Simulation summary

Compound	Space group	System	Functional	Result
hexagonal Mg₃Y₃Zn₂Al	P6̄2m, No. 189	(101̄0) surface, 6.6 Å film	r2SCAN+SOC	density of states within about 0.2 eV of the Fermi level 0.948 states/eV per atom
triclinic SnPt₄S₁₀	P1̄, No. 2	substitutional Rh on the Pt site (site 2 of 2), 1 in 8	r2SCAN+rVV10	lattice constant a 3.574 Å; lattice constant b 8.082 Å; lattice constant c 10.83 Å; mean distance from the doped site to its 6 nearest neighbours 2.375 Å; change in volume per atom -3.543 %